DFT results

ZrNaPO5 (C2/c)
functional: PBEsol
mean electron effective mass: 1.33 m_e

KCsI2O6 (Pm), biaxial ε∥ = -0.75%, (001) plane
functional: r²SCAN
mean electron effective mass: 0.53 m_e

Ruddlesden-Popper Sr2TiO4 (I4/mmm), +3% shear strain between [110] and [001]
functional: SCAN
remark: doubtful
mean electron effective mass: 0.65 m_e

Bi2Sb4O8BrCl (I4/mmm), in the In2Sb4O8BrCl lattice
functional: AM05
mean electron effective mass: 0.34 m_e